Computed values

Compound  Symmetry  Case  Functional  Result
GdPdAl  -  (10-10) film, about 12 Å thick, with Lu for the outermost Gd  DFT-PBEsol  average distance from each atom to its closest neighbor 2.706 Å; vertical distance between the top and bottom atoms 10.68 Å; first-neighbor distance from a substitutional site to the film's host atoms 2.713 Å
ZrPt2Se5Te  Cm  2D form, 1 layer  HSE06+D3  average distance from each atom to its closest neighbor 2.532 Å; vertical distance between the top and bottom atoms 3.177 Å; lattice constant a 6.346 Å; b-axis lattice constant 11.01 Å
NbRhAs2  Pnma  (001) surface, 12.7 Å film  DFT-r2SCAN  average distance from each atom to its closest neighbor 2.511 Å; slab thickness between the outermost nuclei 12.10 Å; shortest interatomic distance d_min 2.441 Å
HfPt2O6  P-31m  (10-10) surface, 13.5 Å film  DFT-r2SCAN  average distance from each atom to its closest neighbor 1.986 Å; slab thickness between the outermost nuclei 12.01 Å; shortest interatomic distance d_min 1.956 Å
ZrTiN  C2/m  (010) surface, 4.7 Å film  DFT-r2SCAN  average distance from each atom to its closest neighbor 2.017 Å; slab thickness between the outermost nuclei 3.127 Å; shortest interatomic distance d_min 1.913 Å
FeCoPt  I4mm  (100) surface, 5.3 Å film  DFT-PBEsol  average distance from each atom to its closest neighbor 2.412 Å; slab thickness between the outermost nuclei 3.953 Å; shortest interatomic distance d_min 2.290 Å
CoCu3Al4  P4/mmm  (110) surface, 6.2 Å film  DFT-r2SCAN  average distance from each atom to its closest neighbor 2.512 Å; slab thickness between the outermost nuclei 4.264 Å; shortest interatomic distance d_min 2.434 Å
ZrTaO4  P2_1/c  (001) surface, 10.5 Å film  DFT-r2SCAN  average distance from each atom to its closest neighbor 1.968 Å; slab thickness between the outermost nuclei 9.361 Å; shortest interatomic distance d_min 1.866 Å
Sc5MnCu4  P4/mmm  (101) surface, 12.5 Å film  DFT-PBEsol  average distance from each atom to its closest neighbor 2.655 Å; slab thickness between the outermost nuclei 11.72 Å; shortest interatomic distance d_min 2.543 Å
GaAlS3  Pnma  (010) surface, 7.1 Å film  DFT-HSE06  average distance from each atom to its closest neighbor 2.225 Å; slab thickness between the outermost nuclei 7.045 Å; shortest interatomic distance d_min 2.164 Å
FeNi5  Pmmm  (110) surface, 6.0 Å film  DFT-PBEsol  average distance from each atom to its closest neighbor 2.426 Å; slab thickness between the outermost nuclei 4.027 Å; shortest interatomic distance d_min 2.414 Å
Ca2AlSi  Amm2  (010) surface, 15.5 Å film  DFT-r2SCAN  average distance from each atom to its closest neighbor 2.814 Å; slab thickness between the outermost nuclei 13.63 Å; shortest interatomic distance d_min 2.457 Å